Simulation summary

According to PET-MAD-S 1.6+D3(BJ) (machine-learned potential), chalcopyrite silver aluminum diselenide has a ΔHf of -0.72 eV atom⁻¹.
At the PBEsol level, tetragonal yttrium dicarbide (I4/mmm) shows a ΔHf of -0.24 eV atom⁻¹. When YC2 (I4/mmm) is measured, the formation enthalpy is -26 kcal/mol (298.15 K).
At the r²SCAN level, Ruddlesden-Popper barium orthoplumbate (remark: doubtful: it includes the strain energy of another functional's geometry) shows a ΔHf of -2.24 eV atom⁻¹.
At the PBEsol level, Ca3GeS (Pnma) (remark: doubtful: it includes the strain energy of another functional's geometry) shows a ΔHf of -1.26 eV atom⁻¹.
According to r²SCAN, Cd2P3I (C2/c) has a ΔHf of -0.36 eV atom⁻¹.
At the PBEsol level, V2RuFe (P4/mmm) shows a ΔHf of -0.20 eV atom⁻¹.
According to PBEsol+D3, Cd4ZnHgTe6 (Pm) has a ΔHf of -0.22 eV atom⁻¹.
At the MACE-MPA-0 (machine-learned potential) level, CdAl7 (P2/m) shows a ΔHf of 0.06 eV atom⁻¹.
According to PET-MAD-S 1.6 (machine-learned potential), ordered Mg0.5Zn0.5F2 (Cmmm) has a ΔHf of -3.24 eV atom⁻¹.
According to PET-OMat-S (machine-learned potential), yttrium hexaboride (Pm-3m) has a ΔHf of -0.40 eV atom⁻¹.
According to PBEsol, HfMoN2 (P-6m2) has a ΔHf of -1.13 eV atom⁻¹.
According to PBEsol, LaYTaNbO8 (C2) has a ΔHf of -3.30 eV atom⁻¹.
At the SCAN level, niobium phosphide (I41md) (remark: doubtful: it includes the strain energy of another functional's geometry) shows a ΔHf of -1.08 eV atom⁻¹.
At the PBE+D3(BJ) level, chromium silicon telluride (R-3) shows a ΔHf of -0.19 eV atom⁻¹.
At the PBE+D3(BJ) level, a nanosheet of HfTiSe2Te2 (P2/m) (1 ML) shows a ΔHf of -0.86 eV atom⁻¹.
According to PET-MAD-S 1.6 (machine-learned potential), beta-tin(IV) nitride has a ΔHf of 0.20 eV atom⁻¹.